crystal & system & functional & result \\
\hline
first transition state in the aqueous cleavage of the Hf-O bond of Hf(OH)3-OY(OH)2(H2O) (a cluster model of doped or mixed HfO2) by HF2⁻ & 3 further explicit waters, etchant at 1 mol/L, a path on which the metal first binds the new group; at this point: Hf-F forms & ωB97M-V/SMD//B3LYP-D4 & Wiberg bond index of the Hf–O bond to the leaving group 0.53; IAO net charge q(Hf) of the central atom 1.76 e; leaving-oxygen IAO charge -0.82 e; Wiberg bond order (WBO) of the forming hafnium–fluorine bond 0.08 \\
third transition state in the aqueous cleavage of the Hf-O bond of Hf(OH)2F-OHf(OH)3 (a cluster model of HfO2) by H2O2 (keeping its O-O bond) & 3 further explicit waters, etchant at 1 mol/L, a path on which the metal first binds the new group; at this point: 2 H transfers & ωB97M-V/SMD//B3LYP-D4 & Wiberg bond index of the Hf–O bond to the leaving group 0.31; IAO net charge q(Hf) of the central atom 1.81 e; leaving-oxygen IAO charge -0.76 e \\